Computed values

[rev-vdW-DF2] adsorbed NO on silicon-terminated MoSi2(10-11) (hexagonal polymorph) (remark: some starts fell apart, so it may be short-lived): zero-point energy change on adsorption (ΔZPE) = 0.06 eV, sum of net atomic Bader charges over the adsorbate = -2.27 e, adsorbate-induced work function change, one adsorbate per 1.07 nm² = 0.11 eV, upper end of the adsorbate's harmonic vibrational spectrum = 627 cm^-1
[DFT (PBEsol)] β-Si3N4(0001) surface terminated with 6.0 NH2 and 6.0 NH per nm², band of the symmetric N-C stretch of CH3 bonded to N (mixed with the rock of CH3 bonded to N; 2 modes per cell) at the reacting site after the step N-H* + SiMe2(NMe2)2 → N-SiMe(NMe2)2* + CH4, 1.5 nm² cell (remark: the product may have lower forms): ⟨d⟩ of the stretching bonds = 1.444 angstrom
[r2SCAN+rVV10] amorphous InGaZnO4 with a surface OH density of 6.9 nm⁻², N atom (bonded to 2 C and Ti, and to Ga of the surface) of intact adsorbed Ti(NMe2)4, coverage 0.86 per nm² (remark: one small patch, and a learned potential made the glass; the surface is metastable, as it has a lower form): smallest bond length d(N–C) = 1.46 angstrom, length of the longest nitrogen–carbon bond = 1.47 angstrom, N-Ti bond distance = 2.17 angstrom, N–Ga bond length to the surface = 1.99 angstrom, vertical distance above the highest heavy atom of the adsorbate-free surface = 1.1 angstrom
[scalar-relativistic r2SCAN] isolated neutral Cr–Os atom pair, lowest electronic state found: excitation energy from the lowest to the next electron configuration found at 0.7 Å = 0.63 eV, excitation energy from the lowest to the next electron configuration found at 0.8 Å = 0.90 eV, excitation energy from the lowest to the next electron configuration found at 0.9 Å = 0.78 eV, excitation energy from the lowest to the next electron configuration found at 1 Å = 0.43 eV, excitation energy from the lowest to the next electron configuration found at 1.1 Å = 0.02 eV, excitation energy from the lowest to the next electron configuration found at 1.2 Å = 0.12 eV
[rev-vdW-DF2//r2SCAN+rVV10] Mo(110) (clean surface), reaction Mo(PhEt)2 → C16H19Mo* + H* (by C-H scission; Mo(PhEt)2 = bis(ethylbenzene)molybdenum) at a full inhibitor layer of (dimethylamino)trimethylsilane (bound by SiMe3(NMe2) → SiC5H14N* + ½ H2; 2.0 per nm²), 1.54 nm² cell (remark: not checked against measurements; a structure isn't fully relaxed; an unconfirmed saddle): TS energy relative to separated reactants = 0.72 eV, shift of the transition-state energy by the inhibitor, inhibited less uninhibited surface, each at its best site = 3.81 eV
[ωB97M-V/SMD//B3LYP-D4] the aqueous cleavage of the Y-O bond of Y(OH)2(H2O)-OSi(OH)3 (a cluster model of a silicate of Y) by H3PO4, 3 further explicit waters, etchant at 1 mol/L, a path on which the metal first binds the new group (remark: this method missed its lab check; includes the metal's uptake of water; the metal may hold too few waters; forms with a further bridge, which can be much lower, were left out): Eel(product complex) − Eel(separated reactants) = -183.9 kJ mol⁻¹
[HSE06-D3(BJ)//r2SCAN+rVV10 with a ωB97M-V cluster correction] α-cristobalite SiO2(101) with 4.9 single silanols per nm², reaction O-MoCl4* + H2O + H2O → O-MoCl3(OH)* + HCl + H2O (co-reactant's ligand exchange; following O-H* + MoCl5 → O-MoCl4* + HCl; the grafted Mo is bonded to one O of the surface), 1.63 nm² cell (remark: r2SCAN+rVV10 missed its lab check on barriers; the saddle may be that of another motion): activation barrier from an intermediate = 0.83 eV, transition state energy with respect to the isolated reactants = -0.71 eV, reverse activation energy from an intermediate = 0.50 eV, energetic span δE, max(Ej − Ei) with state j after state i, desorption included = 1.60 eV
[DFT (PBEsol)] AlN (wurtzite), Y content 33.3% of cation sites, (0001) film at 0% biaxial strain, one quasi-random Al32Y16N48 cell (remark: not checked against measurements): low-frequency dielectric constant for E ⊥ c, clamped cell = 10.90, c-axis static dielectric constant, strain-clamped = 14.58
[r2SCAN + T-matrix and Boltzmann transport] rock-salt magnesium monoxide, vacant Mg lattice site, charge -2, no free-carrier scattering (remark: this method missed its lab check on dopants that give free carriers; the defect's scattering is probably a little low; the change in the bonds probably reaches beyond the atoms calculated; a lower structure may have been missed; this charge state may not be the stable one): defect concentration for a 10% reduction in lattice thermal conductivity at 300 K = 3.4e+19 cm⁻³, defect concentration for a 50% reduction in lattice thermal conductivity at 300 K = 5.5e+20 cm⁻³
[DFT (r2SCAN)] zinc-blende GaP (F-43m), vacancy of Ga next to interstitial H, in its lowest form at each charge (remark: not checked against measurements): algebraically smallest eigenvalue of Pij, the elastic dipole tensor, in the 0 charge state (positive if the crystal expands) = -3.3 eV, intermediate eigenvalue of the elastic dipole tensor in charge state 0 (positive for lattice expansion) = -3.3 eV, highest principal component of the elastic dipole tensor, P_max (charge state 0, positive for expansion of the host) = 1.2 eV
[B2GP-PLYP-D3(BJ)//ωB97X-D3(BJ)] the gas-phase dissociative electron attachment e⁻ + ZnCl(OSiH3) → ZnCl + SiH3O⁻ (remark: not checked against measurements): thermochemical threshold Eth(0 K) = 1.23 eV
[ωB97M-V//ωB97X-D3(BJ)] gaseous As(vinyl)2, name: divinylarsenic: As 4p contribution to the orbital occupied by the extra electron at the optimized anion geometry = 69 %, C 2p contribution to the orbital occupied by the extra electron at the optimized anion geometry = 30 %, root-mean-square orbital radius r_rms of the excess electron (relaxed anion) = 2.2 angstrom
[ωB97M-V//ωB97X-D3(BJ)] gaseous ZnMe2, name: dimethylzinc: energy of the optimised cation relative to the vertically ionised molecule = -0.41 eV
[r2SCAN with semicore states] amorphous In-Ga-Zn oxide (In:Ga:Zn = 10:1:1), O atom (bonded to 3 In at 2.09 to 2.21 Å), defect-free, quenched sample 3 (remark: such values missed their lab check; a learned potential made the glass): ¹⁷O NMR quadrupolar coupling parameter C_Q = -4.17 MHz
[r2SCAN+rVV10] clean Si(001)-2×1, strained by +1.5% in its plane, neutral Ge atom on Si's site, 2.44 nm² cell (remark: this method missed its lab check): ΔE_seg (L9 → L1, surface layer), <0 favourable = -0.32 eV, E_seg(9→2), negative = favourable = -0.01 eV, E_seg, 9th → 3rd layer, between dimer rows (negative if favorable) = -0.05 eV, segregation energy to the 3rd atomic layer from the 9th, under a dimer row (negative = energetically favored) = 0.04 eV, E_seg, 9th → 4th layer, between dimer rows (negative if favorable) = -0.04 eV, E(layer 4, under a dimer row) − E(layer 9) = 0.02 eV
[PBE0-D3(BJ)/SMD//B3LYP-D4 with 12 explicit outer waters] the aqueous half-reaction [MoO(OH)(H2O)4]²⁺ + e⁻ ⇌ [Mo(OH)3(H2O)3]⁺ (remark: the method's mean absolute error on like measurements is 0.19 V): standard half-cell reduction potential versus SHE = 0.01 V
[DD-r2SCAN] CuAu-I ordered InGaAs2 (P-4m2), Pt replacing Ga (PtGa), net spin 1 μB at charge 0 and 0 μB at charge -1 (remark: such values missed their lab check): Franck-Condon photoionization energy for electron release from charge -1 = 0.26 eV, Eem for hole capture at q = -1 (vertical, if radiative) = 0.39 eV
[RPBE//rev-vdW-DF2] the reaction CH2CHCHCHCCH* → CHCHCHCHCCH* + H* on Al-terminated θ-CuAl2(001): transition-state energy relative to the adsorbed reactant = 1.37 eV, Ea,app (from the gas-phase reactant) = -0.52 eV
[transition-state theory on HSE06-D3(BJ)//r2SCAN+rVV10 with a CCSD(T) cluster correction] Si(100)-(2×1), with one OH and one H on each dimer, and every OH on the same side of the row, reaction O-H* + BCl3 → O-BCl2* + HCl (first ligand exchange), 1.18 nm² cell (remark: r2SCAN+rVV10 missed its lab check on barriers): log10 k for the surface reaction of the adsorbed reactant (k in s⁻¹, 400 °C) = 5.1
[hybrid DFT (HSE06)] c-diindium trioxide, N–N defect pair (NO–NO), charge +3, spin 1/2, about C1 symmetry, nucleus: N with 1 N at 1.18 Å and 2 In at 2.34 to 2.45 Å, part of the defect, 1.18 Å from the atom with the most spin: p contribution to the site's PAW-sphere spin magnetisation = 0.257 electrons
[DFT (r2SCAN)] Cu substituting for Al at the coincidence interface of Al-terminated θ-CuAl2(001) with Ti(0001), substituting for Al 3.9 Å from the interface plane, one antisite atom per 1.08 nm², matched at 3:15 surface cells, rotated by 15°, Ti strained by 0.1% and -3.6% (remark: not checked against measurements; an idealized interface, with no sites tried inside the Ti; the partner has distorted; may not be fully relaxed; the host has moments that may be an artifact; the interface was relaxed in a higher electronic state): impurity segregation energy with respect to a substitutional lattice site in bulk CuAl2 (negative if bound) = -0.28 eV
[DFT (PBEsol)] polar orthorhombic (Pca21) Hf0.5Zr0.5O2 with Ca on 3.12% of the cation sites and compensating vacancies on 1.56% of the O sites, (111) film at +3% biaxial strain, one quasi-random Zr16Hf15CaO63 cell, single domain, axis 1 the long one and 3 along the polarization as counted from fluorite (remark: not checked against measurements): second-order elastic constant C11 = 232 GPa, second-order elastic constant C22 = 348 GPa, second-order elastic constant C33 = 353 GPa, second-order elastic constant C23 = 106 GPa, second-order elastic constant C13 = 62 GPa, second-order elastic constant C12 = 85 GPa
[scalar-relativistic CCSD(T)] an isolated pair of neutral Co and Nb atoms, lowest electronic state found, head-on collision, by centre-of-mass energy (remark: not checked against measurements): minimum approach distance at an energy of 100 eV = 0.996 angstrom, minimum approach distance at an energy of 300 eV = 0.796 angstrom, minimum approach distance at an energy of 1000 eV = 0.598 angstrom, minimum approach distance at an energy of 3000 eV = 0.4174 angstrom
[HSE06 on r2SCAN geometries] amorphous In-Zn oxide (In:Zn = 1:5), Zn atom (neighbours O at 1.95, 1.96 and 2.00 Å; nearest metal Zn at 2.69 Å; 1.85 Å from the defect) at an O vacancy (charge +1; the missing O was bonded to 4 Zn; nearest metals Zn at 1.8 Å, Zn at 1.9 Å, Zn at 2.0 Å, Zn at 2.5 Å and Zn at 3.2 Å) (remark: not checked against measurements; a learned potential made the glass; the isotropic part lacks core polarization; this form is never the stable one in HSE06): zinc-67 isotropic hyperfine constant = 123 MHz, smallest-magnitude principal component of the zinc-67 hyperfine interaction = 115 MHz, ⁶⁷Zn hyperfine coupling Ayy (intermediate-magnitude principal value) = 117 MHz, largest-magnitude principal value of the ⁶⁷Zn hyperfine tensor = 139 MHz